DFT results

PtNi12Sb3 (P4/mmm), Zn substituting for Ni (site 5 of 5), 8.33% Zn by r2SCAN -> lattice constant a 3.686 Å, lattice constant c 14.89 Å, mean distance from the doped site to its 12 nearest neighbours 2.666 Å, change in volume per atom 2.381 %
SrPtAs (I41md), Ca substituting for Sr, 1 in 10 by r2SCAN -> lattice constant a 4.298 Å, lattice constant c 14.94 Å, mean distance from the doped site to its 12 nearest neighbours 3.249 Å, change in volume per atom -0.822 %
Fr1 Ga1 S2 (C2/c, no. 15) by HSE06 -> lattice constant a 7.692 Å, lattice constant b 12.60 Å, lattice constant c 5.950 Å, density 4.447 g/cm³, mean distance to the nearest neighbour 2.659 Å, β of the conventional cell 112.4 °
VIrO5 (C2/c) by r2SCAN -> lattice constant a 7.634 Å, lattice constant b 7.623 Å, lattice constant c 7.208 Å
Cs2 Li1 Na1 Se2 (P4̄m2, no. 115) by PBEsol -> lattice constant a 4.813 Å, lattice constant c 7.925 Å, density 4.104 g/cm³, mean distance to the nearest neighbour 3.091 Å, mean distance from Se to its 4 nearest neighbours 2.823 Å
C4 Si1 Ta2 Ti1 (P3m1, no. 156), scandium at the tantalum position (site 1 of 2), 1 in 8 by r2SCAN -> lattice constant a 3.301 Å, lattice constant c 11.05 Å, mean distance from the doped site to its 4 nearest neighbours 2.157 Å, change in volume per atom 0.737 %
LaPtPdIn (P-6m2) by r2SCAN -> lattice constant a 4.645 Å, lattice constant c 9.452 Å, density 10.44 g/cm³, mean distance to the nearest neighbour 2.857 Å, shortest distance between two atoms 2.763 Å
Co2FeAl (Fm-3m), Cu substituting for Al, 1 in 8 by PBEsol -> lattice constant a 5.613 Å, mean distance from the doped site to its 8 nearest neighbours 2.444 Å, change in volume per atom -0.738 %
As3 Ga2 In2 P1 (Fmm2, no. 42) by r2SCAN -> lattice constant a 8.214 Å, lattice constant b 8.239 Å, lattice constant c 11.74 Å
Ca3 Cu4 Ni4 (I4̄2m, no. 121), silver at the copper position, 1 in 12 by r2SCAN -> lattice constant a 7.232 Å, lattice constant c 7.227 Å, mean distance from the doped site to its 4 nearest neighbours 2.552 Å, change in volume per atom 1.309 %
Cd5ZnSe6 (P31m) by r2SCAN -> lattice constant a 7.417 Å, lattice constant c 6.999 Å, density 5.484 g/cm³, mean distance to the nearest neighbour 2.572 Å, shortest distance between two atoms 2.466 Å
In2 N3 Sc1 (Immm, no. 71), mercury at the indium position, 1 in 10 by r2SCAN -> lattice constant a 3.270 Å, lattice constant b 4.661 Å, lattice constant c 9.715 Å, mean distance from the doped site to its 6 nearest neighbours 2.416 Å, change in volume per atom 0.866 %